LAK + Landauer transport run on (11-24)[1-100] symmetric tilt grain boundary in AlB2-type TiB2 (remark: the same calculation in r2SCAN missed its lab check on pure metals' clean boundaries; a lower structure may exist) finished: AR = 5.36 fΩ m², mean probability of electron backscattering at the interface = 63.2 %, Landauer conductance per unit area = 0.1180 ×10¹⁵ S/m²
ωB97M-V//ωB97X-D3(BJ) run on gaseous HOPHO (remark: not checked against measurements) finished: EA (adiabatic) = 1.96 eV
harmonic transition-state theory on optB88-vdW//rev-vdW-DF2 run on elementary step SiHN(CH3)2* → N(CH3)2* + SiH* on Ni-terminated δ-phase Ni2Si(100) (b < a < c setting) (remark: the same calculation in rev-vdW-DF2 missed its lab check on barriers) finished: log10 of the forward rate constant in s⁻¹ at 200 °C = 1.2, log10 of the forward rate constant in s⁻¹ at 300 °C = 3.2, log10 of the forward rate constant in s⁻¹ at 400 °C = 4.6, log10 of the site-normalized backward rate constant in s⁻¹ at unit coverages, 300 °C = 6.9
PBEsol on HSE06 geometries run on InGaZnO4 (space group P2/m), Ga on Zn's site next to Zn on Ga's site, Ga and Zn ordered in rows, charge +1, spin 1/2, about C1 symmetry, nucleus: Zn with 4 O at 1.95 to 2.04 Å, 2.04 Å from the atom with the most spin finished: quadrupole coupling constant of ⁶⁷Zn = 10.7 MHz, N↑ − N↓ in the atom's Voronoi cell = 0.013 electrons
r2SCAN on r2SCAN+rVV10 geometries run on (101)-oriented α-cristobalite SiO2 with a single-silanol surface concentration of 4.9 × 10¹⁴ cm⁻², reacted GaMe (split into GaHO (with OH from the slab, with no bond to the surface) and CH3 (on Si)), coverage 0.61 per nm² (remark: other products may be lower) finished: change in vacuum level on adsorption (after minus before) = -0.12 eV
r2SCAN+rVV10 run on NH3 on clean β-Ga2O3(010), coverage 0.73 per nm², intact (remark: the surface is metastable, as it has a lower form) finished: net Bader charge of the adsorbate = 0.15 e, vacuum level shift upon adsorption = -0.71 eV
ωB97M-V/SMD//B3LYP-D4 with 12 explicit outer waters plus a DLPNO-CCSD(T) correction found without them run on aqueous equilibrium [SiO2(OH)2]²⁻ + C2H5NO2 + H2O ⇌ [Si(C2H4NO2)(OH)5]²⁻, ligand, in any protonation state: glycinate (remark: not checked against measurements, and ωB97M-V/SMD's mean absolute error on binding constants is 1.8 log units) finished: log_10 K (25 °C) = -9.1
DFT-HSE06 run on O monovacancy close to the am-Al2O3/beta-Ga2O3(-201) heterointerface, 1.9 Å into the amorphous Al2O3 from interface 2, at a site bonded to 3 Al (remark: one site in one model; a metastable level; this method missed its lab check) finished: Fermi-level position of the +1/0 charge-state crossover above the β-Ga2O3 VBM = 3.98 eV, transition level below conduction band of β-Ga2O3 (+1/0) = 0.22 eV, ε(+1/0) − E_VBM, a-Al2O3 = 3.26 eV, CTL (+1/0) depth below the a-Al2O3 CBM = 2.17 eV
DFT-r2SCAN run on amorphous InGaZnO_x (In/Ga/Zn molar ratio 10/1/1), O atom (bonded to 2 In and 1 Ga; 3.18 Å from the defect) at an O vacancy (charge +2; the missing O was bonded to 3 In; nearest metals In at 2.3 Å, In at 2.5 Å, In at 3.0 Å, In at 3.2 Å and In at 3.5 Å) (remark: such values missed their lab check; a learned potential made the glass) finished: electric quadrupole coupling constant C_Q of the O-17 nucleus = 5.20 MHz, asymmetry parameter η of the electric field gradient tensor = 0.53
PBEsol on r2SCAN geometries run on amorphous HfO2 sandwiched between TiN(001) electrodes, model's 14 N atoms bonded to five Ti and one Hf in the electrode in a stack (remark: atoms' shifts narrowly missed their lab check; one small model of the interface; the stack has a lower, rebuilt form) finished: mean initial-state N 1s CLS relative to the average BE in the electrode interior = 0.01 eV, lowest nitrogen 1s core-level binding-energy shift (initial state) from the average over the interior of the electrode = -0.18 eV, maximum initial-state contribution to the N 1s binding-energy shift, measured from the mean line inside the electrode = 0.19 eV
DFT-r2SCAN run on monoclinic HfO2 (space group P21/c), Er on Hf's site finished: Bader charge of the Er atom in charge state +1 = 2.19 e, Bader charge of the Er atom in charge state -1 = 2.20 e
r2SCAN + Boltzmann transport with a constant mean free path run on rock-salt ScBi (space group Fm-3m), r2SCAN structure (remark: not checked against measurements; without dispersion, so weakly bound layers or chains may lie too far apart) finished: orbital contribution to the transverse MR ratio (3-axis avg., B·λ = 100 T·nm) = 1.3 %, orbital contribution to the transverse MR ratio (3-axis avg., B·λ = 1000 T·nm) = 75 %, orbital LMR at B × MFP = 100 T nm (mean of three axes) = 0.096 %, orbital LMR at B × MFP = 1000 T nm (mean of three axes) = 1.7 %